When Ti replacing Ni at the Σ3 (111)[11̄0] symmetrical tilt grain boundary in C1 NiSi₂ (substituting for Ni on the boundary plane, one solute atom per 0.88 nm²) is calculated with r²SCAN (remark: not checked against measurements; it has split into two defects; the solute relaxes over 1 Å off that site), the segregation energy from its most stable form, off the lattice sites beside an empty Ni site, in bulk NiSi2 (negative if bound) is -1.75 eV.